Calculated properties

Formula, Symmetry, Case, Functional, Result
TiGeO4, Cmmm, -, PBEsol, min. optical phonon freq. at Γ (imag. as negative) 110.8 cm-1
CsBiO3, Pm-3m, on the lattice of RbBiO3, PBEsol, calculated E_g 0.00 eV
calcium titanium tin oxide Ca2TiSnO6, P4/mmm, -, HSE03, calculated E_g 3.19 eV
gallium aluminum phosphide GaAlP2, Pmn21, -3% equibiaxial strain in (001), PBEsol, static relative permittivity 11.4
calcium iron osmium carbide CaFeOs2C4, Cmcm, -, PBE, cell parameter a 3.233 Å; length of lattice vector b 10.67 Å; cell parameter along the c axis 9.651 Å
indium gallium antimonide InGaSb2, P3m1, -, PBE, min. optical phonon freq. at Γ (imag. as negative) 32.86 cm-1
zinc tin nitride (ZnSnN2), R3m, +0.75% equibiaxial strain in (11-20), PBE+D3(BJ), energy relative to the unstrained structure 1.196 meV per atom; mean in-plane stress (negative in compression) 1.790 GPa
potassium sodium iron fluoride KNaFeF4, I4mm, +2% [001] uniaxial strain, PBEsol, maximum spin magnetic moment on a single atom 3.252 μB; energy relative to the unstrained structure 1.276 meV per atom; σ_uniaxial (tensile > 0) 1.336 GPa